DFT results

r2SCAN gives Cu2ZrF10 in P-6m2 an energy of formation of -2.50 eV per atom.
In experiments on FeMoO4 (phase not stated), the formation enthalpy is -257 kcal/mol (298 K). PBE+U gives FeMoO4 in I41md an energy of formation of -1.80 eV per atom.
rev-vdW-DF2 gives CaBi2Te4 in R-3m an energy of formation of -0.62 eV per atom.
r2SCAN gives NpVB4 in Cmmm (no spin) an energy of formation of -0.51 eV per atom.
PBE gives SrCu2O4 in I4_1/a an energy of formation of -1.27 eV per atom.
r2SCAN predicts that CsReH8 in C2/m has an energy of formation of -0.16 eV per atom.
r2SCAN gives Tm2CuSb4 in P-4m2 an energy of formation of -0.72 eV per atom.
r2SCAN predicts that K3Cr4S8 in R-3m has an energy of formation of -1.05 eV per atom.
r2SCAN predicts that K2Fe2O3Se in C2 has an energy of formation of -1.56 eV per atom.
r2SCAN gives FeRhF8 in C2/m an energy of formation of -1.95 eV per atom.
PBE gives TaPd6Tl in P-6m2 an energy of formation of -0.28 eV per atom.
r2SCAN+U predicts that Zr2Mo2I5Cl9 in P1 has an energy of formation of -1.41 eV per atom.
r2SCAN gives CsYZnF6 in Imma an energy of formation of -3.49 eV per atom.
r2SCAN gives Cs2HfTe3 in Cmcm an energy of formation of -1.25 eV per atom.
PBEsol gives GeNb2O7 in C2/c an energy of formation of -2.38 eV per atom.
r2SCAN gives LaPdGe2 in Cmcm an energy of formation of -0.89 eV per atom.
r2SCAN gives TiRu7B in Pmma (no spin) an energy of formation of -0.09 eV per atom.
Experimentally, TlCu2Te2 (I4/mmm) has a formation enthalpy of -92 kJ/mol (298 K, EMF). r2SCAN+rVV10 predicts that TlCu2Te2 in I4/mmm has an energy of formation of -0.18 eV per atom.
r2SCAN predicts that Gd3MgPtAu in P3m1 has an energy of formation of -0.71 eV per atom.
r2SCAN+rVV10 gives CaY2ThTe6 in P2_1/m an energy of formation of -1.62 eV per atom.
rev-vdW-DF2 gives YThTeBr5 in Pm an energy of formation of -1.69 eV per atom.
r2SCAN gives Al2MoO6 in P42/mnm an energy of formation of -2.71 eV per atom.
r2SCANh predicts that Lu3Ta2O9(OH) in Pc has an energy of formation of -3.35 eV per atom.
r2SCAN gives Be3PN in Imma an energy of formation of -0.42 eV per atom.
r2SCAN+rVV10 gives Fr2MgI4 in I4/mmm an energy of formation of -1.51 eV per atom.
r2SCAN+rVV10 predicts that K3AuSe2 in R-3c has an energy of formation of -1.09 eV per atom.
r2SCAN gives KTaB2O6 in Cm an energy of formation of -2.77 eV per atom.
PBE predicts that YMn3Co3P4 in P-6m2 has an energy of formation of -0.79 eV per atom.
r2SCAN predicts that Pd3Pb2S2 in Pmmn has an energy of formation of -0.49 eV per atom.
r2SCAN gives Rb3NbO2(O2)2 in P1 an energy of formation of -1.85 eV per atom.
r2SCAN gives Mn6FeCuGe in Pmn2_1 an energy of formation of -0.01 eV per atom.
r2SCAN+U gives Ba4MnNbO9 in P2 an energy of formation of -2.74 eV per atom.